{"compound": "Na₂SnCl₄F₂", "space_group": "C2/m", "method": "r2SCAN+D3(BJ)-ATM", "remark": "doubtful: the cell and its end members may not have kept one structure", "enthalpy of mixing ΔH_mix from the P3̄1m end members Na₂SnF₆ and Na₂SnCl₆ [meV/atom]": 15.26}